1. Bi at the Σ7 symmetric tilt GB with (321) boundary plane and [-111] rotation axis in fcc Al, one impurity atom per 1.19 nm²: r2SCAN meta-GGA (remark: this method missed its lab check) E_seg,min (from a bulk Al substitutional site, negative if bound) -1.29 eV